Calculated properties

DFT (r2SCAN) predicts that Ga$_{2}$Ni$_{2}$Si (space group I4/mmm) has a volume of 12.8 Å³/atom.